Relaxed structures from a DFT study of atomic F adsorbed on Ir(111) precovered with 11.6 F per nm²

They can include metastable forms and reference structures, such as a clean host or a free molecule. Learned potentials proposed many of the starting structures, and made any amorphous part.

A slab (F13Ir96), relaxed in rev-vdW-DF2 with the first 64 atoms held:
109
Lattice="10.9144 0 0 -5.4572 9.4522 0 0 0 27.5" pbc="T T F"
Ir 1.364 0.788 6
Ir 4.093 0.788 6
Ir 6.822 0.788 6
Ir 9.55 0.788 6
Ir 0 3.151 6
Ir 2.729 3.151 6
Ir 5.457 3.151 6
Ir 8.186 3.151 6
Ir -1.364 5.514 6
Ir 1.364 5.514 6
Ir 4.093 5.514 6
Ir 6.822 5.514 6
Ir -2.729 7.877 6
Ir 0 7.877 6
Ir 2.729 7.877 6
Ir 5.457 7.877 6
Ir 0 0 8.228
Ir 2.729 0 8.228
Ir 5.457 0 8.228
Ir 8.186 0 8.228
Ir -1.364 2.363 8.228
Ir 1.364 2.363 8.228
Ir 4.093 2.363 8.228
Ir 6.822 2.363 8.228
Ir -2.729 4.726 8.228
Ir 0 4.726 8.228
Ir 2.729 4.726 8.228
Ir 5.457 4.726 8.228
Ir -4.093 7.089 8.228
Ir -1.364 7.089 8.228
Ir 1.364 7.089 8.228
Ir 4.093 7.089 8.228
Ir 0 1.575 10.456
Ir 2.729 1.575 10.456
Ir 5.457 1.575 10.456
Ir 8.186 1.575 10.456
Ir -1.364 3.938 10.456
Ir 1.364 3.938 10.456
Ir 4.093 3.938 10.456
Ir 6.822 3.938 10.456
Ir -2.729 6.301 10.456
Ir 0 6.301 10.456
Ir 2.729 6.301 10.456
Ir 5.457 6.301 10.456
Ir -4.093 8.665 10.456
Ir -1.364 8.665 10.456
Ir 1.364 8.665 10.456
Ir 4.093 8.665 10.456
Ir 1.364 0.788 12.684
Ir 4.093 0.788 12.684
Ir 6.822 0.788 12.684
Ir 9.55 0.788 12.684
Ir 0 3.151 12.684
Ir 2.729 3.151 12.684
Ir 5.457 3.151 12.684
Ir 8.186 3.151 12.684
Ir -1.364 5.514 12.684
Ir 1.364 5.514 12.684
Ir 4.093 5.514 12.684
Ir 6.822 5.514 12.684
Ir -2.729 7.877 12.684
Ir 0 7.877 12.684
Ir 2.729 7.877 12.684
Ir 5.457 7.877 12.684
Ir 2.75 0.017 14.915
Ir 10.905 0.009 14.917
Ir 1.372 2.358 14.947
Ir -2.723 4.719 14.941
Ir 0.002 4.706 14.921
Ir 2.732 4.723 14.942
Ir 5.459 4.699 14.917
Ir -4.082 7.08 14.882
Ir -1.37 7.095 14.912
Ir 1.377 7.098 14.919
Ir 4.087 7.093 14.913
Ir 8.186 0.005 14.951
Ir 4.096 2.361 14.952
Ir 6.83 2.356 14.956
Ir 9.548 2.362 14.952
Ir 0.011 9.451 14.95
Ir -0.002 6.301 17.038
Ir 5.476 6.32 17.037
Ir -4.096 8.636 17.035
Ir 0.016 1.55 17.099
Ir 2.725 1.553 17.098
Ir 5.462 1.569 17.105
Ir 8.196 1.568 17.103
Ir -1.356 3.957 17.099
Ir 1.359 3.952 17.095
Ir 4.104 3.955 17.095
Ir 6.818 3.96 17.098
Ir -2.737 6.319 17.092
Ir 2.737 6.303 17.092
Ir -1.372 8.638 17.095
Ir 1.365 8.642 17.103
Ir 4.133 8.637 17.098
F 0.029 1.533 18.995
F 2.717 1.527 18.994
F 5.463 1.568 18.994
F 8.201 1.567 18.993
F -1.338 3.991 18.997
F 1.351 3.973 18.992
F 4.12 3.98 18.991
F 6.808 3.981 18.995
F 2.738 6.301 18.997
F -2.805 6.36 19.008
F -1.38 8.617 19
F 1.354 8.609 18.999
F 4.194 8.599 19.006
